Relaxed structures from a DFT study of an Al vacancy near the interface of Si3N4 on the polar faces of Al0.25Ga0.75N

They can include metastable forms and reference structures, such as a clean host or a free molecule. Learned potentials proposed many of the starting structures, and made any amorphous part.

A periodic cell (Al19Ga55H21N146Si50, charge +4, net moment 1 μB), relaxed in r2SCAN:
291
Lattice="11.4786 0 0 -0.4415 11.4701 0 -0.3003 -0.2072 23.7841" pbc="T T T"
H 7.237 10.24 0.003
N 0.036 6.644 0.536
N 9.147 4.451 0.671
N 6.935 1.997 0.76
N 3.778 2.717 0.815
N 0.727 3.599 0.797
N 6.057 5.043 0.763
N 2.1 8.93 0.803
N 10.52 9.672 0.804
N 4.27 11.091 0.763
N 3.078 5.796 0.925
N 8.264 7.411 0.902
N 5.182 8.042 0.891
N 1.403 0.539 1.002
N 7.398 10.402 0.991
N 0.461 1.145 1.269
Ga 10.123 7.761 1.333
Ga 8.468 2.783 1.41
Ga 5.619 3.238 1.406
Ga 10.952 4.837 1.417
Ga 7.789 5.629 1.447
Ga 1.776 7.021 1.38
Ga 6.534 0.292 1.452
Ga 3.563 0.975 1.529
Ga 2.481 4.103 1.452
Al 4.717 6.266 1.462
Ga 3.874 9.333 1.503
Al 0.754 9.979 1.486
Ga 6.891 8.592 1.566
Al 9.111 10.571 1.56
N 8.759 2.522 3.279
N 10.946 4.834 3.322
N 10.087 7.838 3.284
N 0.848 10.089 3.313
N 9.188 10.893 3.325
N 6.502 0.204 3.377
N 3.454 0.938 3.391
N 0.387 1.703 3.409
N 5.632 3.31 3.352
N 2.552 4.056 3.395
N 7.804 5.545 3.359
N 4.8 6.323 3.371
N 1.716 7.117 3.363
N 3.876 9.317 3.415
N 6.916 8.604 3.457
Al 3.018 5.82 3.943
Ga 1.661 0.447 4.033
Ga 10.113 1.246 3.953
Ga 6.95 2.005 3.994
Ga 3.864 2.78 4.023
Ga 0.791 3.488 3.972
Ga 9.199 4.312 3.997
Al 6.063 5.055 3.99
Ga -0.043 6.588 4.011
Ga 8.31 7.336 4.002
Al 5.186 8.059 4.04
Al 2.132 8.84 4.025
Ga 10.545 9.609 4.014
Ga 7.385 10.413 4.05
Ga 4.326 11.119 4.074
N 10.071 1.214 5.901
N 6.965 1.947 5.927
N 3.877 2.736 5.942
N 0.762 3.535 5.935
N 9.235 4.293 5.92
N 6.09 5.032 5.864
N 2.982 5.831 5.857
N -0.045 6.549 5.948
N 8.321 7.352 5.92
N 5.172 8.118 5.905
N 2.149 8.841 5.907
N 10.533 9.636 5.919
N 1.695 0.43 5.955
N 7.397 10.44 5.96
N 4.353 11.119 5.998
Ga 8.748 2.488 6.54
Ga 2.547 4.042 6.55
Al 10.974 4.79 6.544
Ga 7.853 5.548 6.522
Ga 4.754 6.306 6.54
Al 1.708 7.079 6.515
Ga 6.956 8.62 6.541
Al 6.527 0.203 6.575
Ga 3.447 0.955 6.613
Ga 0.366 1.731 6.579
Ga 5.649 3.256 6.564
Ga 10.099 7.85 6.566
Al 3.879 9.35 6.554
Ga 0.829 10.122 6.613
Ga 9.197 10.91 6.572
N 10.983 4.779 8.432
N 7.815 5.543 8.445
N 1.719 7.079 8.398
N 3.913 9.315 8.431
N 6.523 0.201 8.46
N 0.408 1.684 8.544
N 8.747 2.489 8.469
N 5.619 3.272 8.51
N 2.603 3.99 8.504
N 4.816 6.301 8.492
N 10.098 7.894 8.492
N 6.936 8.607 8.467
N 9.205 10.901 8.508
N 3.416 0.989 8.557
N 0.841 10.173 8.562
Ga 9.19 4.301 9.04
Ga -0.046 6.587 9.048
Ga 8.308 7.345 9.038
Al 5.214 8.077 9.049
Ga 10.08 1.222 9.128
Ga 6.972 1.984 9.108
Al 3.891 2.743 9.124
Ga 0.827 3.502 9.142
Al 6.099 5.022 9.066
Ga 3.012 5.798 9.104
Ga 2.15 8.835 9.138
Ga 7.421 10.392 9.098
Ga 4.298 11.116 9.093
Al 1.708 0.443 9.2
Ga 10.548 9.676 9.213
N 8.343 7.368 10.941
N 5.209 8.072 10.933
N 3.901 2.746 11.029
N 9.188 4.302 10.958
N 6.126 4.99 10.959
N -0.018 6.627 10.967
N 7.43 10.394 11.048
N 4.254 11.031 11.025
N 1.684 0.445 11.133
N 10.065 1.284 11.068
N 7.032 1.964 11.074
N 0.814 3.483 11.147
N 2.967 5.816 11.065
N 2.181 8.778 11.096
N 10.554 9.739 11.222
Ga 10.955 4.854 11.53
Ga 6.466 0.145 11.584
Al 8.779 2.568 11.578
Ga 5.676 3.22 11.626
Ga 7.861 5.609 11.589
Ga 4.789 6.263 11.555
Ga 10.098 7.887 11.613
Ga 6.985 8.586 11.57
Al 3.926 9.25 11.623
Ga 3.48 0.943 11.73
Al 0.34 1.7 11.675
Ga 2.602 4.028 11.74
Al 1.667 7.049 11.685
Ga 9.127 11.011 11.757
Ga 0.94 10.092 11.859
H 3.793 1.139 13.31
H 0.197 1.575 13.262
N 6.1 -0.034 13.413
N 8.912 2.945 13.383
N 10.779 5.178 13.461
N 8.058 5.765 13.51
N 4.993 6.107 13.463
N 10.007 7.795 13.51
N 6.988 8.28 13.462
N 1.421 7.084 13.576
N 4.068 8.67 13.57
N 5.593 3.138 13.744
N 2.989 4.259 13.71
N 9.026 -0.017 13.784
N 1.604 9.778 13.792
H 6.579 3.369 13.928
H -0.036 4.509 13.867
Si 9.127 4.555 13.941
Si 8.403 7.406 14.011
H 4.261 9.611 13.956
Si -0.211 6.806 14.123
Si 5.499 7.624 14.051
Si 4.643 4.654 14.246
H 0.444 2.703 14.298
Si 2.404 8.306 14.322
H 9.334 10.959 14.322
Si 5.624 1.315 14.409
Si 8.826 1.704 14.535
Si 6.969 11.155 14.467
N 7.259 1.361 15.126
N 0.545 3.4 15.055
Si 0.948 10.593 15.061
Si 2.139 3.944 15.2
N 1.577 0.808 15.285
N 10.713 10.652 15.442
N 9.181 4.321 15.616
N 4.671 0.496 15.749
N 10.085 1.831 15.733
N 3.361 2.8 15.703
N 8.477 7.849 15.72
N 5.699 7.65 15.763
N 6.602 10.174 15.791
N -0.378 6.756 15.882
Si -0.064 0.828 15.986
Si 10.574 3.448 16.044
N 4.757 4.865 15.96
N 2.818 8.036 16.025
Si 3.05 1.19 16.084
H 9.013 5.123 16.208
N 1.962 5.266 16.308
Si 7.048 8.585 16.288
Si 9.822 7.585 16.743
N 1.306 10.059 16.729
Si 4.602 3.378 16.836
Si 4.392 7.954 16.756
Si 5.286 10.885 16.76
H 6.467 2.07 16.898
Si 0.492 5.752 17.037
Si 3.486 5.428 17.073
Si -0.357 10.219 17.067
Si 2.519 9.183 17.434
N 4.252 9.606 17.372
N 11.033 4.136 17.522
N 5.747 2.384 17.559
N -0.127 0.383 17.72
N 2.612 1.395 17.73
H 6.824 6.068 17.719
N 10.336 8.94 17.758
N 6.88 0.146 18.015
N 3.555 4.021 18.044
N 9.426 6.451 17.961
N 4.094 6.729 17.973
N 7.104 8.772 18.004
H 2.05 0.651 18.118
N 0.62 6.748 18.46
Si 7.952 6.034 18.662
Si 7.398 10.373 18.691
Si 2.724 2.751 18.758
Si 5.939 1.305 18.996
H 8.578 2.166 18.955
Si 10.044 3.938 18.966
Si 10.442 0.638 19.111
N 8.36 4.458 19.223
Si 10.587 6.533 19.247
N 2.134 8.856 19.178
N 9.024 10.683 19.302
N 9.513 2.164 19.368
Si 10.162 9.309 19.462
Si 6.535 8.155 19.571
Si 4.295 6.326 19.691
N 5.04 -0.053 19.811
N 1.387 3.078 19.811
Si 1.627 7.286 19.797
N 3.879 2.291 19.926
N 5.429 4.935 20.038
N 10.949 4.999 19.959
N 2.593 5.887 20.137
N 7.527 6.896 20.128
N 4.931 7.966 20.139
N 6.437 2.519 20.229
N 9.931 7.807 20.174
N 6.694 9.79 20.159
N 2.208 0.329 20.306
Si 7.078 4.125 20.299
N 0.016 9.911 20.428
Si 1.762 10.077 20.404
Si 1.174 4.683 20.472
Si 3.827 0.745 20.627
Si 4.905 3.384 20.608
Si 4.838 9.768 20.649
N 11.107 0.97 20.744
Si 1.212 1.622 20.824
H -0.356 10.706 20.956
Si 8.726 7.44 21.331
Si 9.651 1.645 21.357
N 0.727 7.375 21.428
H 0.181 8.236 21.388
N 3.187 9.901 21.524
Si 7.328 10.188 21.724
N 8.461 0.448 21.883
N 7.31 4.38 22.042
N 0.778 4.805 22.173
N 9.546 6.068 22.227
N 8.281 8.851 22.18
N 4.079 0.964 22.319
H 7.693 0.974 22.319
N 10.037 3.05 22.292
N 4.474 3.664 22.258
N 5.601 10.228 22.264
N 1.646 2.24 22.385
H 5.408 6.181 22.405
Si -0.144 6.233 22.495
Si 8.916 4.458 22.67
Si 5.715 4.79 22.787
Si 4.084 10.857 22.78
Si 3.395 2.421 22.866
Si 0.36 3.32 22.902
H 1.869 8.667 23.566
H 10.062 9.432 23.569
H 7.909 7.362 23.675
H 4.916 7.877 23.654

A periodic cell (Al19Ga55H21N146Si50, charge +2, net moment 1 μB), relaxed in r2SCAN:
291
Lattice="11.4786 0 0 -0.4415 11.4701 0 -0.3003 -0.2072 23.7841" pbc="T T T"
H 7.391 10.273 0.016
N 0.038 6.655 0.534
N 9.149 4.453 0.675
N 6.944 2 0.761
N 3.785 2.721 0.816
N 0.74 3.656 0.801
N 6.065 5.038 0.768
N 2.129 8.883 0.819
N 10.534 9.626 0.83
N 4.273 11.094 0.766
N 3.105 5.799 0.929
N 8.274 7.403 0.908
N 5.224 8.056 0.902
N 1.506 0.337 0.982
N 7.48 10.444 1.009
N 0.476 0.946 1.073
Ga 10.128 7.767 1.348
Ga 6.534 0.288 1.438
Ga 8.479 2.78 1.416
Ga 5.611 3.224 1.405
Ga 2.488 4.107 1.449
Ga 10.959 4.851 1.419
Ga 1.788 7.009 1.379
Ga 3.432 0.956 1.472
Ga 7.793 5.628 1.453
Al 4.739 6.276 1.466
Ga 3.891 9.332 1.502
Al 0.784 9.966 1.483
Ga 6.941 8.63 1.562
Al 9.218 10.683 1.561
N 8.757 2.521 3.288
N 10.944 4.834 3.327
N 10.089 7.828 3.3
N 0.851 10.061 3.33
N 6.507 0.2 3.37
N 3.444 0.932 3.368
N 0.371 1.697 3.419
N 5.633 3.307 3.353
N 2.555 4.055 3.396
N 7.805 5.543 3.366
N 4.808 6.324 3.376
N 1.721 7.105 3.369
N 3.882 9.314 3.417
N 9.203 10.893 3.352
N 6.926 8.609 3.457
Al 3.023 5.813 3.941
Ga 1.646 0.445 4.011
Ga 10.126 1.246 3.968
Ga 6.95 2 3.988
Ga 3.857 2.761 4.003
Ga 0.788 3.466 3.954
Ga 9.202 4.309 3.999
Al 6.064 5.05 3.989
Ga -0.039 6.581 4.015
Ga 8.314 7.336 4.004
Al 5.195 8.064 4.034
Al 2.135 8.833 4.025
Ga 10.554 9.604 4.019
Ga 7.401 10.417 4.043
Ga 4.318 11.13 4.051
N 10.063 1.216 5.923
N 6.964 1.947 5.925
N 3.876 2.733 5.931
N 0.763 3.539 5.934
N 9.235 4.293 5.925
N 6.091 5.031 5.864
N 2.986 5.832 5.856
N 8.322 7.352 5.925
N 5.177 8.12 5.902
N 2.154 8.838 5.911
N 10.533 9.634 5.93
N 1.695 0.427 5.952
N -0.042 6.549 5.955
N 7.397 10.442 5.96
N 4.354 11.122 5.987
Ga 8.745 2.489 6.545
Ga 2.547 4.04 6.541
Al 10.978 4.788 6.544
Ga 7.854 5.548 6.523
Ga 4.757 6.308 6.537
Al 1.711 7.079 6.514
Ga 6.958 8.625 6.539
Al 3.882 9.355 6.546
Al 6.526 0.204 6.569
Ga 3.445 0.955 6.604
Ga 0.369 1.732 6.569
Ga 5.644 3.254 6.558
Ga 10.101 7.85 6.569
Ga 0.832 10.124 6.61
Ga 9.196 10.911 6.577
N 10.982 4.782 8.434
N 7.815 5.547 8.446
N 1.718 7.084 8.395
N 3.914 9.321 8.426
N 6.522 0.206 8.457
N 0.409 1.689 8.543
N 8.743 2.495 8.475
N 5.617 3.277 8.504
N 2.603 3.995 8.496
N 4.818 6.308 8.486
N 10.098 7.897 8.497
N 6.937 8.613 8.467
N 9.203 10.902 8.515
N 3.416 0.994 8.552
N 0.842 10.177 8.563
Ga 9.191 4.306 9.045
Ga -0.044 6.59 9.049
Ga 8.307 7.349 9.04
Al 5.213 8.081 9.048
Ga 10.08 1.228 9.126
Ga 6.967 1.991 9.112
Al 3.888 2.751 9.127
Ga 0.832 3.505 9.146
Al 6.097 5.025 9.066
Ga 3.012 5.802 9.105
Ga 2.151 8.839 9.137
Ga 7.418 10.398 9.102
Ga 4.296 11.123 9.092
Al 1.709 0.449 9.197
Ga 10.549 9.681 9.217
N 8.342 7.375 10.943
N 5.209 8.082 10.929
N 3.895 2.76 11.023
N 9.187 4.31 10.961
N 6.124 4.995 10.952
N 2.962 5.831 11.047
N -0.019 6.633 10.967
N 4.251 11.04 11.024
N 1.685 0.454 11.129
N 10.063 1.29 11.066
N 7.028 1.972 11.075
N 0.812 3.489 11.143
N 2.181 8.79 11.093
N 7.426 10.402 11.053
N 10.555 9.747 11.226
Ga 10.96 4.857 11.534
Ga 6.46 0.156 11.592
Al 8.776 2.575 11.579
Ga 5.666 3.228 11.643
Ga 7.853 5.614 11.593
Ga 4.779 6.268 11.56
Ga 10.099 7.892 11.617
Ga 6.981 8.591 11.575
Al 3.927 9.258 11.625
Ga 3.48 0.966 11.727
Al 0.341 1.708 11.672
Al 1.67 7.057 11.688
Ga 2.594 4.053 11.794
Ga 9.123 11.019 11.761
Ga 0.945 10.104 11.866
H 3.805 1.15 13.315
H 0.191 1.545 13.254
N 6.079 -0.027 13.416
N 8.922 2.949 13.382
N 10.793 5.184 13.464
N 8.072 5.769 13.507
N 5.008 6.107 13.452
N 10.005 7.804 13.511
N 6.989 8.283 13.463
N 1.403 7.131 13.564
N 4.072 8.677 13.567
N 5.568 3.146 13.724
N 2.937 4.28 13.67
N 9.007 -0.007 13.788
N 1.62 9.813 13.792
H 6.54 3.394 13.947
H -0.017 4.52 13.876
Si 9.138 4.561 13.938
Si 8.403 7.409 14.008
Si 5.499 7.61 14.045
H 4.27 9.616 13.954
Si -0.205 6.82 14.12
Si 4.55 4.658 14.205
H 0.428 2.685 14.296
Si 2.401 8.323 14.313
H 9.313 10.969 14.327
Si 5.574 1.329 14.409
Si 8.808 1.716 14.54
Si 6.947 11.175 14.472
N 7.235 1.378 15.12
N 0.549 3.374 15.054
Si 2.174 3.896 15.137
Si 0.949 10.605 15.065
N 1.569 0.812 15.308
N 10.709 10.652 15.442
N 9.189 4.321 15.612
N 10.069 1.826 15.739
N 3.387 2.753 15.717
N 8.475 7.851 15.718
N 4.66 0.464 15.764
N 5.697 7.652 15.76
N 6.599 10.179 15.791
N 4.717 4.86 15.935
N -0.38 6.758 15.88
Si -0.07 0.831 15.991
Si 10.583 3.44 16.036
N 2.812 8.042 16.016
Si 3.043 1.185 16.123
H 9.026 5.12 16.207
N 1.949 5.231 16.288
Si 7.044 8.588 16.282
Si 9.82 7.583 16.739
Si 4.384 7.941 16.749
N 1.302 10.055 16.732
Si 4.572 3.366 16.822
Si 5.275 10.875 16.762
H 6.446 2.065 16.892
Si 0.5 5.738 17.021
Si 3.465 5.41 17.055
Si -0.362 10.22 17.066
Si 2.518 9.178 17.432
N 4.254 9.589 17.383
N 11.024 4.131 17.518
N 5.737 2.388 17.56
N -0.141 0.379 17.724
H 6.817 6.069 17.716
N 2.6 1.37 17.767
N 10.332 8.94 17.757
N 6.877 0.144 18.015
N 9.419 6.45 17.956
N 4.074 6.718 17.96
N 7.103 8.772 18
N 3.553 4.027 18.06
H 2.092 0.617 18.201
N 0.618 6.741 18.452
Si 7.945 6.032 18.658
Si 7.393 10.373 18.69
Si 2.717 2.754 18.759
Si 5.933 1.31 18.987
H 8.573 2.162 18.953
Si 10.037 3.934 18.959
Si 10.437 0.639 19.118
N 8.351 4.456 19.218
Si 10.584 6.53 19.237
N 2.124 8.856 19.179
N 9.018 10.681 19.307
N 9.509 2.163 19.366
Si 10.156 9.308 19.461
Si 6.527 8.153 19.564
Si 4.283 6.318 19.674
N 5.03 -0.047 19.807
N 1.371 3.078 19.808
Si 1.621 7.284 19.794
N 3.858 2.299 19.946
N 5.427 4.939 20.038
N 10.937 4.998 19.953
N 2.587 5.889 20.139
N 7.522 6.897 20.122
N 4.923 7.963 20.128
N 6.427 2.52 20.227
N 9.927 7.803 20.167
N 6.684 9.789 20.153
N 2.2 0.327 20.332
Si 7.072 4.125 20.298
N 0.008 9.913 20.427
Si 1.757 10.075 20.412
Si 1.162 4.682 20.468
Si 3.822 0.75 20.636
Si 4.897 3.39 20.607
Si 4.829 9.77 20.645
N 11.103 0.973 20.75
Si 1.208 1.631 20.834
H -0.362 10.708 20.956
Si 8.723 7.437 21.327
Si 9.65 1.647 21.369
N 0.72 7.378 21.424
H 0.175 8.239 21.385
N 3.185 9.898 21.526
Si 7.315 10.184 21.719
N 8.454 0.448 21.879
N 7.312 4.38 22.041
N 0.772 4.812 22.161
N 9.542 6.07 22.226
N 8.271 8.85 22.169
N 4.083 0.965 22.324
H 7.691 0.972 22.326
N 10.033 3.054 22.296
N 4.481 3.667 22.26
N 5.595 10.226 22.258
N 1.653 2.257 22.386
H 5.415 6.18 22.411
Si -0.145 6.237 22.502
Si 8.918 4.457 22.674
Si 5.72 4.787 22.794
Si 4.083 10.856 22.79
Si 3.399 2.426 22.873
Si 0.375 3.335 22.925
H 1.893 8.636 23.581
H 10.089 9.408 23.594
H 7.925 7.343 23.68
H 4.952 7.89 23.664

A periodic cell (Al19Ga55H21N146Si50, charge +1, net moment 2 μB), relaxed in r2SCAN:
291
Lattice="11.4786 0 0 -0.4415 11.4701 0 -0.3003 -0.2072 23.7841" pbc="T T T"
H 7.332 10.289 0.051
N 0.035 6.632 0.53
N 6.921 1.96 0.75
N 9.16 4.393 0.672
N 3.79 2.695 0.831
N 0.772 3.636 0.841
N 6.077 5.005 0.769
N 2.132 8.854 0.833
N 10.566 9.586 0.793
N 4.238 11.073 0.776
N 1.563 0.313 0.872
N 8.285 7.341 0.921
N 5.248 8.035 0.918
N 3.117 5.784 0.974
N 7.489 10.411 1.039
Ga 8.605 2.572 1.244
N 0.426 0.734 1.326
Ga 10.123 7.793 1.33
Al 9.347 10.963 1.254
Ga 6.522 0.247 1.422
Ga 5.632 3.183 1.399
Ga 10.963 4.836 1.408
Ga 1.784 7 1.373
Al 0.802 10.027 1.444
Ga 3.336 0.914 1.452
Ga 2.516 4.084 1.464
Ga 7.814 5.558 1.452
Al 4.765 6.26 1.466
Ga 3.895 9.304 1.499
Ga 6.992 8.62 1.556
N 8.844 2.477 3.207
N 9.272 10.976 3.194
N 10.964 4.806 3.326
N 10.101 7.817 3.29
N 0.86 10.08 3.323
N 6.502 0.196 3.358
N 3.404 0.943 3.373
N 5.657 3.292 3.351
N 2.541 4.016 3.418
N 7.82 5.521 3.368
N 4.823 6.314 3.382
N 1.725 7.101 3.371
N 3.89 9.307 3.418
N 6.957 8.613 3.458
Ga 10.267 1.266 3.917
Ga 7.009 1.986 3.932
Al 3.027 5.806 3.924
Ga 10.533 9.635 3.924
Ga 1.605 0.463 3.988
Ga 3.884 2.743 3.996
Ga 0.774 3.426 3.982
Ga 9.207 4.27 3.951
Al 6.081 5.037 3.98
Ga -0.033 6.579 4.001
Ga 8.329 7.325 3.982
Al 5.22 8.068 4.02
Al 2.136 8.839 4.008
Ga 7.478 10.45 3.951
Ga 4.313 11.129 4.03
N 2.996 5.83 5.847
N 1.687 0.445 5.931
N 10.109 1.221 5.885
N 6.994 1.946 5.889
N 3.895 2.732 5.929
N 0.773 3.526 5.941
N 9.249 4.283 5.894
N 6.103 5.027 5.858
N -0.033 6.544 5.945
N 8.333 7.345 5.911
N 5.19 8.122 5.893
N 2.16 8.841 5.9
N 10.533 9.639 5.87
N 7.427 10.452 5.902
N 4.362 11.123 5.972
Al 6.548 0.202 6.523
Ga 8.768 2.484 6.51
Ga 5.671 3.246 6.535
Ga 2.569 4.04 6.529
Al 10.979 4.789 6.527
Ga 7.87 5.542 6.499
Ga 4.772 6.309 6.518
Al 1.72 7.079 6.497
Ga 10.11 7.86 6.533
Ga 6.979 8.638 6.498
Al 3.891 9.356 6.527
Ga 9.213 10.912 6.535
Ga 3.456 0.954 6.581
Ga 0.378 1.731 6.597
Ga 0.824 10.121 6.568
N 6.535 0.207 8.424
N 8.758 2.492 8.45
N 10.991 4.782 8.42
N 7.827 5.545 8.43
N 1.727 7.087 8.382
N 6.947 8.621 8.439
N 3.922 9.324 8.411
N 3.423 0.993 8.533
N 5.631 3.274 8.488
N 2.613 3.998 8.486
N 4.828 6.308 8.473
N 10.106 7.904 8.47
N 0.845 10.181 8.53
N 9.214 10.909 8.486
N 0.418 1.692 8.552
Ga 9.198 4.304 9.03
Al 6.107 5.025 9.049
Ga -0.04 6.596 9.029
Ga 8.314 7.353 9.013
Al 5.225 8.084 9.026
Ga 10.084 1.227 9.118
Ga 6.981 1.988 9.09
Al 3.9 2.75 9.109
Ga 0.843 3.514 9.143
Ga 3.023 5.807 9.092
Ga 2.156 8.846 9.116
Ga 7.429 10.402 9.079
Ga 4.312 11.126 9.07
Al 1.719 0.444 9.182
Ga 10.555 9.685 9.193
N 6.129 4.997 10.941
N -0.017 6.64 10.95
N 8.344 7.378 10.921
N 5.214 8.085 10.911
N 3.904 2.761 11.005
N 9.193 4.311 10.95
N 2.967 5.838 11.036
N 7.432 10.408 11.038
N 4.264 11.045 11.008
N 1.69 0.451 11.105
N 10.067 1.292 11.057
N 7.039 1.975 11.059
N 0.819 3.494 11.138
N 2.183 8.799 11.079
N 10.558 9.752 11.208
Ga 10.965 4.865 11.527
Ga 6.467 0.162 11.588
Al 8.784 2.578 11.576
Ga 5.672 3.227 11.628
Ga 7.859 5.619 11.581
Ga 4.786 6.272 11.552
Ga 10.098 7.898 11.601
Ga 6.985 8.595 11.559
Al 3.931 9.263 11.605
Ga 3.481 0.965 11.716
Al 0.351 1.705 11.658
Al 1.671 7.065 11.675
Ga 2.606 4.056 11.783
Ga 9.129 11.022 11.756
Ga 0.946 10.11 11.862
H 0.218 1.518 13.236
H 3.746 1.132 13.294
N 6.095 0.005 13.419
N 8.932 2.952 13.38
N 5.015 6.117 13.449
N 10.789 5.205 13.454
N 8.072 5.778 13.498
N 1.395 7.147 13.549
N 9.992 7.823 13.496
N 6.983 8.295 13.45
N 4.063 8.692 13.554
N 5.58 3.147 13.721
N 2.957 4.285 13.655
N 9.018 0 13.795
N 1.591 9.827 13.798
H 6.554 3.396 13.935
H -0.017 4.54 13.867
Si 9.142 4.57 13.931
H 4.261 9.629 13.944
Si 8.395 7.423 14.005
Si 5.494 7.625 14.04
Si -0.215 6.845 14.113
Si 4.563 4.664 14.202
H 0.451 2.667 14.281
Si 2.389 8.338 14.308
H 9.322 10.975 14.341
Si 5.605 1.347 14.435
Si 6.957 11.185 14.481
Si 8.834 1.725 14.553
N 0.56 3.393 15.004
N 7.258 1.388 15.141
Si 2.179 3.91 15.117
Si 0.912 10.604 15.083
N 1.542 0.808 15.346
N 10.681 10.65 15.489
N 9.198 4.323 15.601
N 10.098 1.843 15.746
N 3.378 2.752 15.706
N 8.462 7.866 15.717
N 4.661 0.474 15.765
N 5.691 7.666 15.755
N 6.592 10.189 15.796
N 4.719 4.852 15.935
N -0.384 6.803 15.869
Si 10.618 3.465 16.015
N 2.808 8.049 16.004
Si -0.088 0.816 16.075
Si 3.03 1.188 16.125
H 9.044 5.123 16.2
N 1.954 5.262 16.251
Si 7.034 8.601 16.298
Si 9.803 7.594 16.746
Si 4.372 7.941 16.744
N 1.28 10.027 16.731
Si 4.555 3.361 16.825
Si 5.264 10.874 16.771
H 6.433 2.071 16.924
Si 3.454 5.408 17.043
Si 0.502 5.765 17.001
Si -0.372 10.204 17.111
Si 2.505 9.175 17.437
N 4.24 9.587 17.383
N 11.071 4.223 17.458
N 5.709 2.383 17.579
H 6.802 6.067 17.69
N -0.142 0.329 17.802
N 2.594 1.363 17.773
N 10.285 8.941 17.785
N 9.395 6.453 17.949
N 6.837 0.131 18.041
N 3.518 4.022 18.05
N 4.066 6.713 17.95
N 7.076 8.787 18.021
H 2.032 0.63 18.177
H 8.748 2.174 18.376
N 0.599 6.763 18.443
Si 7.921 6.008 18.643
Si 7.361 10.38 18.743
Si 2.696 2.746 18.767
N 9.607 2.225 18.922
Si 10.049 3.913 18.881
Si 5.898 1.294 19.007
Si 10.355 0.712 19.164
N 8.345 4.445 19.192
Si 10.564 6.529 19.231
N 2.099 8.868 19.181
N 8.967 10.712 19.36
Si 10.097 9.32 19.485
Si 6.499 8.138 19.572
Si 4.269 6.282 19.666
N 4.974 -0.079 19.82
N 1.339 3.061 19.805
Si 1.603 7.285 19.787
N 3.848 2.288 19.945
N 10.923 4.984 19.924
N 5.424 4.903 20.028
N 2.567 5.881 20.119
N 7.488 6.869 20.105
N 4.891 7.938 20.126
N 6.415 2.471 20.248
N 9.885 7.798 20.177
N 6.647 9.772 20.201
N 2.136 0.335 20.347
Si 7.105 4.056 20.289
N -0.047 9.915 20.447
Si 1.695 10.078 20.417
Si 1.13 4.676 20.457
Si 3.771 0.739 20.642
Si 4.899 3.367 20.618
Si 4.739 9.729 20.645
N 10.994 1.005 20.851
Si 1.151 1.644 20.861
H -0.403 10.732 20.95
Si 8.691 7.355 21.323
N 0.698 7.38 21.407
H 0.149 8.238 21.37
N 3.101 9.874 21.528
Si 7.165 9.964 21.839
N 7.344 4.327 22.035
Si 9.885 1.415 22.124
N 0.798 4.837 22.16
N 9.55 6.032 22.213
N 8.164 8.69 22.229
N 8.363 0.325 22.303
N 4.056 0.934 22.326
N 4.496 3.636 22.271
N 5.479 10.113 22.285
N 1.66 2.281 22.387
N 10.136 3.094 22.363
H 5.458 6.137 22.403
H 7.527 0.89 22.528
Si -0.145 6.238 22.503
Si 8.952 4.428 22.685
Si 5.752 4.746 22.799
Si 3.993 10.814 22.81
Si 3.402 2.405 22.892
Si 0.423 3.377 22.96
N 9.369 0.566 23.548
H 1.892 8.623 23.595
H 10.23 9.345 23.554
H 7.925 7.296 23.696
H 4.976 7.876 23.681
